| Formula | Symmetry | Method | Mass density [g/cm3] | Mean NN distance [Å] | a [Å] | Unit cell dimension c [Å] | Average of the 4 shortest interatomic distances from the Mg site [Å] |
|---|---|---|---|---|---|---|---|
| trigonal CdMg7S6Se2 | P3m1 | DFT (r2SCAN) | 2.759 | 2.468 | 4.073 | 26.51 | 2.486 |